DFT results

rutile TiO2, Mg–vacancy complex (Mg_Ti–v_O), charge -1, spin 1/2, about C1 symmetry, nucleus: Ti with 6 O at 1.88 to 2.02 Å, 2.93 Å from the atom with the most spin; HSE06 hybrid DFT (remark: not checked against measurements); quadrupole coupling eQVzz/h of ⁴⁷Ti 14.3 MHz; field-gradient asymmetry η 0.37
tetragonal SrTiO3, substitutional Cr on the Ti site, charge 0, spin 1, about C1 symmetry, nucleus: Ti with 6 O at 1.87 to 2.06 Å, 3.86 Å from the atom with the most spin, mean of 2 alike; DD-PBE0 on HSE06 geometries (remark: not checked against measurements; some of the distortion may be the host's own); quadrupole coupling eQVzz/h of ⁴⁷Ti 3.94 MHz